Calculations on Er2Al3Ge4 in Cmce with r2SCAN meta-GGA yield a volume-normalized absorption cross section of a small nanosphere in water (400–700 nm) of 9.0 μm²/μm³ and a volume-normalized absorption cross section of a small nanosphere in water (700–1350 nm) of 2.9 μm²/μm³.
Calculations on TiZn4 in Imma with r2SCAN meta-GGA yield a volume-normalized absorption cross section of a small nanosphere in water (400–700 nm) of 15 μm²/μm³ and a volume-normalized absorption cross section of a small nanosphere in water (700–1350 nm) of 5.6 μm²/μm³.
Calculations on MgRh6GeAs3 in P-6m2 with r2SCAN meta-GGA yield a volume-normalized absorption cross section of a small nanosphere in water (400–700 nm) of 13 μm²/μm³ and a volume-normalized absorption cross section of a small nanosphere in water (700–1350 nm) of 5.0 μm²/μm³.
Calculations on Ca2Pd2ZnGa in Ibam with r2SCAN meta-GGA yield a volume-normalized absorption cross section of a small nanosphere in water (400–700 nm) of 35 μm²/μm³ and a volume-normalized absorption cross section of a small nanosphere in water (700–1350 nm) of 2.9 μm²/μm³.
With r2SCAN meta-GGA, we obtain for Sc5CAs2 in Pbam a volume-normalized absorption cross section of a small nanosphere in water (400–700 nm) of 13 μm²/μm³ and a volume-normalized absorption cross section of a small nanosphere in water (700–1350 nm) of 9.0 μm²/μm³.
Calculations on Ba2Au3Sn in Pmm2 with r2SCAN meta-GGA yield a volume-normalized absorption cross section of a small nanosphere in water (400–700 nm) of 25 μm²/μm³ and a volume-normalized absorption cross section of a small nanosphere in water (700–1350 nm) of 10 μm²/μm³.
Calculations on Ni2RuZnC in P4/mmm with r2SCAN meta-GGA yield a volume-normalized absorption cross section of a small nanosphere in water (400–700 nm) of 20 μm²/μm³ and a volume-normalized absorption cross section of a small nanosphere in water (700–1350 nm) of 4.0 μm²/μm³.
Calculations on Hf6MnIr5 in Immm with r2SCAN meta-GGA yield a volume-normalized absorption cross section of a small nanosphere in water (400–700 nm) of 14 μm²/μm³ and a volume-normalized absorption cross section of a small nanosphere in water (700–1350 nm) of 5.9 μm²/μm³.